Simulation summary

crystal & system & theory & remark & result \\
\hline
the reaction AlHI* → AlH* + I* on Mo(110) & - & harmonic transition-state theory on RPBE//rev-vdW-DF2 & an adsorbate has partly split & log10 of the forward rate coefficient in s⁻¹ at 200 °C 11.9; log10 of the forward rate coefficient in s⁻¹ at 300 °C 12.0; log10 of the forward rate coefficient in s⁻¹ at 400 °C 12.0 \\
reaction Rh(acac)(cod)* → Rh(cyclo[CH2CH2CHCHCH2CHCHCH])(acac)* + H* on Rh(111) precovered with 10.2 Si per nm² & 1.57 nm² cell, acac: acetylacetonate, cod: 1,5-cyclooctadiene & harmonic transition-state theory on optB88-vdW//rev-vdW-DF2 & the same calculation in rev-vdW-DF2 missed its lab check on clean surfaces' barriers; a bond is so stretched that an adsorbate may be little more than its pieces; an adsorbed state may be short-lived; the barrier may be far too high, as the path may not begin at the reactant's lowest pose; the surface itself rearranges; only an estimate, as no saddle converged; may be too fast, as any rise to the separated fragments isn't counted & log10 of the forward rate coefficient in s⁻¹ at 200 °C 0.4; log10 of the forward rate coefficient in s⁻¹ at 300 °C 2.6; log10 of the forward rate coefficient in s⁻¹ at 400 °C 4.1 \\
reaction SiCl2OC(CH3)(CHC(CH3)(O))* → acac* + SiCl2* on Ni/Si-terminated NiSi(010) (axes b < a < c) & acac: acetylacetonate & harmonic transition-state theory on r²SCAN+rVV10//rev-vdW-DF2 & the same calculation in rev-vdW-DF2 missed its lab check on barriers; the barrier may be too low, as DFT didn't follow the whole path & log10 of the forward rate coefficient in s⁻¹ at 200 °C 8.8; log10 of the forward rate coefficient in s⁻¹ at 300 °C 9.5; log10 of the forward rate coefficient in s⁻¹ at 400 °C 9.9; 300 °C reverse rate constant per site at unit coverages, log10(k/s⁻¹) 1.2 \\
the reaction Ir(EtCp)(cod)* → Ir(cyclo[CCH2CH2CHCHCH2CH2CH])(EtCp)* + H* on Ir(111) precovered with 1.2 (EtCp) per nm² & 1.61 nm² cell, cod: 1,5-cyclooctadiene & harmonic transition-state theory on optB88-vdW//rev-vdW-DF2 & the same calculation in rev-vdW-DF2 missed its lab check on clean surfaces' barriers; may be too fast, as any rise to the separated fragments isn't counted & log10 of the forward rate coefficient in s⁻¹ at 200 °C 5.7; log10 of the forward rate coefficient in s⁻¹ at 300 °C 6.9; log10 of the forward rate coefficient in s⁻¹ at 400 °C 7.8 \\
reaction Al(CH3CH(CH2)CH3)* + H* → Al* + CH3CH(CH3)CH3* on Al-terminated RuAl(100) & - & harmonic transition-state theory on r²SCAN+rVV10//rev-vdW-DF2 & the same calculation in rev-vdW-DF2 missed its lab check on barriers; a lower minimum lies just before the saddle & log10 of the forward rate constant in site⁻¹ s⁻¹ at 200 °C and unit coverages -0.6; log10 of the forward rate constant in site⁻¹ s⁻¹ at 300 °C and unit coverages 1.8; log10 of the forward rate constant in site⁻¹ s⁻¹ at 400 °C and unit coverages 3.6 \\
Me-amd ligand loss from RuO(Me-amd)* to give RuO* and Me-amd* on the (10$\bar{1}$5) surface of ruthenium & Me-amd: N,N'-dimethylacetamidinate & harmonic transition-state theory on optB88-vdW//rev-vdW-DF2 & the same calculation in rev-vdW-DF2 missed its lab check on barriers; the barrier may be too low, as DFT didn't follow the whole path & log10 of the forward rate coefficient in s⁻¹ at 200 °C 5.2; log10 of the forward rate coefficient in s⁻¹ at 300 °C 6.6; log10 of the forward rate coefficient in s⁻¹ at 400 °C 7.6; 300 °C reverse rate constant per site at unit coverages, log10(k/s⁻¹) 2.0 \\
reaction MoF* → Mo* + F* on Mo/Si-terminated tetragonal MoSi2(110) & - & harmonic transition-state theory on RPBE//rev-vdW-DF2 & - & log10 of the forward rate coefficient in s⁻¹ at 200 °C 0.3; log10 of the forward rate coefficient in s⁻¹ at 300 °C 2.4; log10 of the forward rate coefficient in s⁻¹ at 400 °C 3.9; 300 °C reverse rate constant per site at unit coverages, log10(k/s⁻¹) 11.0 \\
the reaction Ti(N(CH3)2)4* → Ti(N(CH3)2)3* + N(CH3)2* on Si-terminated C54-TiSi2(111) precovered with 8.8 Si per nm² & 1.82 nm² cell & harmonic transition-state theory on rev-vdW-DF2 & this method missed its lab check on clean surfaces' barriers; the barrier may be far too high, as the path may not begin at the reactant's lowest pose; the search may have missed a lower arrangement of the layer; DFT didn't follow the whole path & log10 of the forward rate coefficient in s⁻¹ at 200 °C 5.2; log10 of the forward rate coefficient in s⁻¹ at 300 °C 6.7; log10 of the forward rate coefficient in s⁻¹ at 400 °C 7.7; log10 of the reactive sticking coefficient at 300 °C -0.3 \\
reaction Mo((CH3)3CNH)N* → Mo((CH3)3CN)N* + H* on Mo/N-terminated β-Mo2N(001) & - & harmonic transition-state theory on rev-vdW-DF2 & this method missed its lab check on barriers & log10 of the forward rate coefficient in s⁻¹ at 200 °C 3.7; log10 of the forward rate coefficient in s⁻¹ at 300 °C 5.4; log10 of the forward rate coefficient in s⁻¹ at 400 °C 6.5 \\
surface reaction CH$_2$C(CH$_2$)NC(a) → CH$_2$CCH$_2$(a) + CN(a) over Ni-terminated Ni$_2$Si(100) (δ phase, axes b < a < c) & - & harmonic transition-state theory on RPBE//rev-vdW-DF2 & - & log10 of the forward rate coefficient in s⁻¹ at 200 °C 0.7; log10 of the forward rate coefficient in s⁻¹ at 300 °C 3.1; log10 of the forward rate coefficient in s⁻¹ at 400 °C 4.7; 300 °C reverse rate constant per site at unit coverages, log10(k/s⁻¹) 2.3 \\
AlH$_3$F* + TiF$_3$* ⟶ TiHF$_3$* + AlH$_2$F* step at the Al-terminated γ-TiAl (110) slab & - & harmonic transition-state theory on RPBE//rev-vdW-DF2 & a bond is so stretched that an adsorbate may be little more than its pieces; may include the slab's own magnetism; the barrier may be far too high, as the path may not begin at the reactant's lowest pose; the path may not begin at the reactant's pose & log10 of the forward rate constant in site⁻¹ s⁻¹ at 200 °C and unit coverages 6.0; log10 of the forward rate constant in site⁻¹ s⁻¹ at 300 °C and unit coverages 7.1; log10 of the forward rate constant in site⁻¹ s⁻¹ at 400 °C and unit coverages 7.9 \\
the reaction BHOH* → BOH* + H* on W(110) & - & harmonic transition-state theory on rev-vdW-DF2 & this method missed its lab check on barriers & log10 of the forward rate coefficient in s⁻¹ at 200 °C 12.1; log10 of the forward rate coefficient in s⁻¹ at 300 °C 12.3; log10 of the forward rate coefficient in s⁻¹ at 400 °C 12.5; 300 °C reverse rate constant per site at unit coverages, log10(k/s⁻¹) 9.7 \\
reaction Al(CH3)2Cl* → Al(CH3)2* + Cl* on Al-terminated θ-CuAl2(001) precovered with 15.7 Al per nm² & A = 1.46 nm² & harmonic transition-state theory on RPBE//rev-vdW-DF2 & the surface itself rearranges & log10 of the forward rate coefficient in s⁻¹ at 200 °C 13.0; log10 of the forward rate coefficient in s⁻¹ at 300 °C 13.0; log10 of the forward rate coefficient in s⁻¹ at 400 °C 13.1; 300 °C reverse rate constant per site at unit coverages, log10(k/s⁻¹) 10.7; log10 of the reactive sticking coefficient at 300 °C -1.9 \\
reaction Pt(Cp)* → Pt* + (Cp)* on Si-terminated PtSi(011) (axes b < a < c) & - & harmonic transition-state theory on RPBE//rev-vdW-DF2 & the saddle has no imaginary mode on a rigid slab & log10 of the forward rate coefficient in s⁻¹ at 200 °C 9.2; log10 of the forward rate coefficient in s⁻¹ at 300 °C 9.9; log10 of the forward rate coefficient in s⁻¹ at 400 °C 10.5; 300 °C reverse rate constant per site at unit coverages, log10(k/s⁻¹) 13.1 \\
HCHO* -> CH$_2$* + O* on IrSi(011) with Si termination, in the b < a < c setting & - & harmonic transition-state theory on r²SCAN+rVV10//rev-vdW-DF2 & the same calculation in rev-vdW-DF2 missed its lab check on barriers & log10 of the forward rate coefficient in s⁻¹ at 200 °C -0.5; log10 of the forward rate coefficient in s⁻¹ at 300 °C 1.9; log10 of the forward rate coefficient in s⁻¹ at 400 °C 3.6; 300 °C reverse rate constant per site at unit coverages, log10(k/s⁻¹) 4.2; log10 of the reactive sticking coefficient at 300 °C 0.0 \\
reaction Al(C$_2$H$_5$)$_3$* + IrF$_6$* → Al(C$_2$H$_5$)$_3$F* + IrF$_5$* on the Al/Ir-terminated IrAl(110) surface & - & harmonic transition-state theory on optB88-vdW//rev-vdW-DF2 & the same calculation in rev-vdW-DF2 missed its lab check on barriers; a bond is so stretched that an adsorbate may be little more than its pieces; the surface itself rearranges; the barrier may be far too high, as the path may not begin at the reactant's lowest pose; only an estimate, as no saddle converged & log10 of the forward rate constant in site⁻¹ s⁻¹ at 200 °C and unit coverages 1.8; log10 of the forward rate constant in site⁻¹ s⁻¹ at 300 °C and unit coverages 3.5; log10 of the forward rate constant in site⁻¹ s⁻¹ at 400 °C and unit coverages 4.7 \\
surface decomposition of Ta(CH$_3$)$_2$* to Ta(CH$_2$)(CH$_3$)* + H* on the Al termination of Al$_3$Ta(110) & - & harmonic transition-state theory on optB88-vdW//rev-vdW-DF2 & the same calculation in rev-vdW-DF2 missed its lab check on barriers; the barrier may be too low, as DFT didn't follow the whole path & log10 of the forward rate coefficient in s⁻¹ at 200 °C 6.4; log10 of the forward rate coefficient in s⁻¹ at 300 °C 7.4; log10 of the forward rate coefficient in s⁻¹ at 400 °C 8.2; 300 °C reverse rate constant per site at unit coverages, log10(k/s⁻¹) 10.1 \\
bond scission in Ta(NH)F$_4$* to give TaF$_4$* and NH* on the N-terminated ε-TaN(10$\bar{1}$1) slab & - & harmonic transition-state theory on r²SCAN+rVV10//rev-vdW-DF2 & the same calculation in rev-vdW-DF2 missed its lab check on barriers & log10 of the forward rate coefficient in s⁻¹ at 200 °C 7.6; log10 of the forward rate coefficient in s⁻¹ at 300 °C 8.6; log10 of the forward rate coefficient in s⁻¹ at 400 °C 9.3; 300 °C reverse rate constant per site at unit coverages, log10(k/s⁻¹) 4.3 \\
surface decomposition of AlH(CH$_3$)Cl* to Al(CH$_3$)Cl* + H* on the Al termination of Al$_3$Ti(110) & - & harmonic transition-state theory on RPBE//rev-vdW-DF2 & - & log10 of the forward rate coefficient in s⁻¹ at 200 °C 10.1; log10 of the forward rate coefficient in s⁻¹ at 300 °C 10.8; log10 of the forward rate coefficient in s⁻¹ at 400 °C 11.2; 300 °C reverse rate constant per site at unit coverages, log10(k/s⁻¹) 10.9; log10 of the reactive sticking coefficient at 300 °C 0.0 \\
dissociation of adsorbed CCHCHO into adsorbed CCHCO and H on Cu(111) & - & harmonic transition-state theory on optB88-vdW//rev-vdW-DF2 & the same calculation in rev-vdW-DF2 missed its lab check on barriers & log10 of the forward rate coefficient in s⁻¹ at 200 °C 1.7; log10 of the forward rate coefficient in s⁻¹ at 300 °C 3.7; log10 of the forward rate coefficient in s⁻¹ at 400 °C 5.1; 300 °C reverse rate constant per site at unit coverages, log10(k/s⁻¹) 9.2 \\
elementary step CH$_3$N(CH$_3$)CH$_2$CN(CH$_3$)CH$_3$* → CH$_3$N(CH$_3$)CCH$_2$* + N(CH$_3$)$_2$* on NiAl(110) with mixed Al/Ni termination & - & harmonic transition-state theory on rev-vdW-DF2 & this method missed its lab check on barriers & log10 of the forward rate coefficient in s⁻¹ at 200 °C 8.1; log10 of the forward rate coefficient in s⁻¹ at 300 °C 9.2; log10 of the forward rate coefficient in s⁻¹ at 400 °C 10.0; 300 °C reverse rate constant per site at unit coverages, log10(k/s⁻¹) 6.9 \\
dissociation of adsorbed CH$_3$N(C)CH$_2$CN(CH$_2$)CH$_3$ into adsorbed CH$_3$N(C)CH$_2$CN(CH)CH$_3$ and H on Ni(111) & - & harmonic transition-state theory on r²SCAN+rVV10//rev-vdW-DF2 & the same calculation in rev-vdW-DF2 missed its lab check on barriers & log10 of the forward rate coefficient in s⁻¹ at 200 °C 9.2; log10 of the forward rate coefficient in s⁻¹ at 300 °C 10.0; log10 of the forward rate coefficient in s⁻¹ at 400 °C 10.5; 300 °C reverse rate constant per site at unit coverages, log10(k/s⁻¹) 7.7 \\